We ran r²SCAN on WTaHfC in P$\bar{6}$m2 and found that its enthalpy of formation is -0.22 eV/atom.
When ZnCdSSe in R3m is calculated with optB88-vdW, the enthalpy of formation is -0.72 eV/atom.
When ZrHf$_{2}$GeO$_{8}$ in Amm2 is calculated with PBE (remark: doubtful: it includes the strain energy of another functional's geometry), the enthalpy of formation is -2.91 eV/atom.
When VCrO$_{3}$ in R3c is calculated with vdW-DF-cx, the enthalpy of formation is -2.27 eV/atom.
We ran LDA on Sb$_{3}$Se$_{2}$S in P$\bar{3}$m1 and found that its enthalpy of formation is -0.13 eV/atom.
When FeNiB2 in I-4m2 is calculated with PBE, the enthalpy of formation is -0.31 eV/atom.
When Zr$_{2}$LuYO$_{7}$ in Imma is calculated with r²SCAN, the enthalpy of formation is -3.75 eV/atom.
We ran r²SCAN on NbScCS in R3m and found that its enthalpy of formation is -1.25 eV/atom.
We ran r²SCAN+D3(BJ) on Be$_{2}$CaGe$_{2}$ in P4/nmm (remark: doubtful: it includes the strain energy of another functional's geometry) and found that its enthalpy of formation is -0.31 eV/atom.
We ran SCAN on LiAg7 in Fm-3m and found that its enthalpy of formation is -0.06 eV/atom.
We ran SevenNet-0 (machine-learned potential) on SnO2 in P3221 and found that its enthalpy of formation is -1.37 eV/atom. Measurements on SnO2 (cassiterite, P42/mnm) find a formation enthalpy of -580.8 kJ/mol (298.15 K).
When Al$_{7}$CuNb$_{2}$Ta in Cm is calculated with PBEsol, the enthalpy of formation is -0.26 eV/atom.
When Os$_{12}$Eu$_{2}$As$_{7}$ in P$\bar{6}$ is calculated with PBE+U, the enthalpy of formation is 0.13 eV/atom.
We ran LDA on NaLaTi$_{2}$O$_{6}$ (sodium lanthanum titanate) in I$\bar{4}$2m (remark: doubtful: it includes the strain energy of another functional's geometry) and found that its enthalpy of formation is -3.42 eV/atom.
When PbHfLaKO$_{6}$ in F$\bar{4}$3m is calculated with PBE (remark: doubtful: it includes the strain energy of another functional's geometry), the enthalpy of formation is -2.27 eV/atom.
When AgGaTi2O6 in P4/mmm is calculated with MACE-MPA-0 (machine-learned potential), the enthalpy of formation is -1.97 eV/atom.